crystal & symmetry & case & functional & result \\
\hline
SiTaTi & P$\bar{6}$2m & fixed TaMoSi cell & DFT (PBEsol) & density of states within about 0.2 eV of the Fermi energy 0.848 states/eV per atom \\
FeGeNi$_{6}$ & P4/mmm & -0.8% [001] uniaxial strain & DFT (PBEsol) & density of states within about 0.2 eV of the Fermi energy 0.758 states/eV per atom; spin polarization around the Fermi energy -38.65 %; largest local spin magnetic moment μ$_{spin}$ 2.871 μB; E$_{MCA}$ (positive: easy axis, negative: easy plane) 0.011 meV per atom; E$_{MCA}$/V (easy axis positive) 0.161 MJ/m³; M$_{orb}$ for the most magnetic atomic species 0.051 μB \\